Calculated properties

| Formula | Space group | Functional | Result |
|---|---|---|---|
| Ga2GeLa | P4/mmm, no. 123 | r2SCAN meta-GGA | EFG V_zz (La) 2.84 ×10²¹ V/m²; lanthanum electric field gradient (EFG) asymmetry parameter 0.00; modulus of the lanthanum nuclear quadrupole coupling e²Qq/h 14.1 MHz; highest NQR transition frequency for La 3.03 MHz; EFG V_zz (Ga) 5.69 ×10²¹ V/m²; gallium electric field gradient (EFG) asymmetry parameter 0.50 |
| Cl3KO2Zn | P21/c, no. 14 | r²SCAN+rVV10 | EFG V_zz (K) 1.25 ×10²¹ V/m²; potassium electric field gradient (EFG) asymmetry parameter 0.98; modulus of the potassium nuclear quadrupole coupling e²Qq/h 1.83 MHz; highest NQR transition frequency for K 1.05 MHz; EFG V_zz (Zn) -6.47 ×10²¹ V/m²; zinc electric field gradient (EFG) asymmetry parameter 0.77 |
| AgF2 | Cmce, no. 64 | r2SCAN meta-GGA | EFG V_zz (Ag) -11.9 ×10²¹ V/m²; silver electric field gradient (EFG) asymmetry parameter 0.11; EFG V_zz (F) 14.5 ×10²¹ V/m²; fluorine electric field gradient (EFG) asymmetry parameter 0.37 |
| Cl2GeI2Tl2 | I4/mmm, no. 139 | r²SCAN+rVV10 | EFG V_zz (I) 21.1 ×10²¹ V/m²; iodine electric field gradient (EFG) asymmetry parameter 0.00; modulus of the iodine nuclear quadrupole coupling e²Qq/h 351 MHz; highest NQR transition frequency for I 105 MHz; EFG V_zz (Cl) 12.2 ×10²¹ V/m²; chlorine electric field gradient (EFG) asymmetry parameter 0.12 |
| Au3GaZn | P21/m, no. 11 | r2SCAN meta-GGA | EFG V_zz (Zn) 5.30 ×10²¹ V/m²; zinc electric field gradient (EFG) asymmetry parameter 0.12; modulus of the zinc nuclear quadrupole coupling e²Qq/h 15.6 MHz; highest NQR transition frequency for Zn 4.68 MHz; EFG V_zz (Ga) 5.30 ×10²¹ V/m²; gallium electric field gradient (EFG) asymmetry parameter 0.84 |
| Fe3LiO4 | P-1, no. 2 | r²SCAN+U | EFG V_zz (Li) -0.084 ×10²¹ V/m²; lithium electric field gradient (EFG) asymmetry parameter 0.99; modulus of the lithium nuclear quadrupole coupling e²Qq/h 0.082 MHz; highest NQR transition frequency for Li 0.047 MHz |
| CeCs2Se4Y | P-3m1, no. 164 | r²SCAN+rVV10 | EFG V_zz (Cs) -14.1 ×10²¹ V/m²; cesium electric field gradient (EFG) asymmetry parameter 0.00; modulus of the cesium nuclear quadrupole coupling e²Qq/h 1.17 MHz; highest NQR transition frequency for Cs 0.250 MHz; EFG V_zz (Y) 2.35 ×10²¹ V/m²; yttrium electric field gradient (EFG) asymmetry parameter 0.00 |
| GaInPdZn | I4mm, no. 107 | r2SCAN meta-GGA | EFG V_zz (Pd) 2.40 ×10²¹ V/m²; palladium electric field gradient (EFG) asymmetry parameter 0.00; modulus of the palladium nuclear quadrupole coupling e²Qq/h 38.3 MHz; highest NQR transition frequency for Pd 11.5 MHz; EFG V_zz (Zn) -0.10 ×10²¹ V/m²; zinc electric field gradient (EFG) asymmetry parameter 0.09 |
| AgInSe2 | R-3m, no. 166 | r2SCAN meta-GGA | EFG V_zz (Ag) 0.27 ×10²¹ V/m²; silver electric field gradient (EFG) asymmetry parameter 0.00; EFG V_zz (In) 0.15 ×10²¹ V/m²; indium electric field gradient (EFG) asymmetry parameter 0.00; modulus of the indium nuclear quadrupole coupling e²Qq/h 2.75 MHz; highest NQR transition frequency for In 0.458 MHz |
| GaHf2Ti | P4/mmm, no. 123 | r2SCAN meta-GGA | EFG V_zz (Hf) -8.28 ×10²¹ V/m²; hafnium electric field gradient (EFG) asymmetry parameter 0.17; modulus of the hafnium nuclear quadrupole coupling e²Qq/h 675 MHz; highest NQR transition frequency for Hf 144 MHz; EFG V_zz (Ti) -3.86 ×10²¹ V/m²; titanium electric field gradient (EFG) asymmetry parameter 0.06 |
| As4Na8V | Fd-3m, no. 227 | r2SCAN meta-GGA | EFG V_zz (V) 0.00 ×10²¹ V/m²; EFG V_zz (As) -2.33 ×10²¹ V/m²; arsenic electric field gradient (EFG) asymmetry parameter 0.00; modulus of the arsenic nuclear quadrupole coupling e²Qq/h 17.6 MHz; highest NQR transition frequency for As 8.78 MHz |
| La5Si3O | I4/mcm | r2SCAN meta-GGA | EFG V_zz (O) -0.41 ×10²¹ V/m²; oxygen electric field gradient (EFG) asymmetry parameter 0.00; modulus of the oxygen nuclear quadrupole coupling e²Qq/h 0.253 MHz; highest NQR transition frequency for O 0.076 MHz |